First-principles data

Formula  Method  Remark  ε(+/2+) − E_v [eV]  E_c − ε(+/2+) [eV]  Defect level ε(+2/+1) with respect to the vacuum level [eV]  ε(0/+) − E_v [eV]  Donor ionization energy (0/+) [eV]  Defect level ε(+1/0) with respect to the vacuum level [eV]
in-layer O interstitial in free-standing BiOCl monolayer  HSE06 hybrid DFT  the same atoms are lower as another defect; one charge is never the lowest in HSE06 (negative U); such values missed their lab check  0.70  3.07  -7.48  0.68  3.09  -7.50